DFT results

1. SnGe3C (space group Imm2): MACE-MPA-0 (machine-learned potential) min. optical phonon freq. at Γ (imag. as negative) 39.77 cm⁻¹
2. In4AlNSb4 (space group R3m): PET-OMat-S (machine-learned potential) min. optical phonon freq. at Γ (imag. as negative) -205.3 cm⁻¹
3. SrAgPb (space group P-62m): PET-MAD-S 1.6 (machine-learned potential) (remark: doubtful: it relaxed to a cell whose proportions differ from the given one's by over 8%) min. optical phonon freq. at Γ (imag. as negative) 53.25 cm⁻¹
4. Sc2SeTe2 (space group R-3m): rVV10 min. optical phonon freq. at Γ (imag. as negative) 51.28 cm⁻¹
5. PdCu15 (space group P-6m2): SevenNet-0 (machine-learned potential) min. optical phonon freq. at Γ (imag. as negative) 73.81 cm⁻¹
6. MgCd6S3Se4 (space group R3m): PET-OMAD-S (machine-learned potential) min. optical phonon freq. at Γ (imag. as negative) 32.52 cm⁻¹
7. GaLuO3 (space group P2/m): SevenNet-0+D3(BJ) (machine-learned potential) min. optical phonon freq. at Γ (imag. as negative) -106.5 cm⁻¹
8. Mo2OsTe4 (space group P-1): PET-OMat-S (machine-learned potential) min. optical phonon freq. at Γ (imag. as negative) 63.73 cm⁻¹
9. IrPd5 (space group C2/m): PET-OMat-S (machine-learned potential) min. optical phonon freq. at Γ (imag. as negative) 101.2 cm⁻¹
10. Hf3Zr2C4N (space group R3m): MACE-MPA-0 (machine-learned potential) min. optical phonon freq. at Γ (imag. as negative) 81.69 cm⁻¹
11. MgScBi (space group P4/nmm): DFT (PBEsol) min. optical phonon freq. at Γ (imag. as negative) 63.50 cm⁻¹
12. δ-TiH2 (space group Fm-3m), -1% uniaxial strain along [110]: r2SCAN meta-GGA min. optical phonon freq. at Γ (imag. as negative) 1067 cm⁻¹